Within HSE06, an extra H atom at an interstitial site in a stack of amorphous HfO2 between TiN(001) electrodes (3.2 Å deep in the electrode from interface 1, areal density 8.6×10¹³ cm⁻²) (remark: one site in one model; only its sign was checked against measurements) is found to have a ΔΦe, positive for increasing effective work function of 0.00 eV.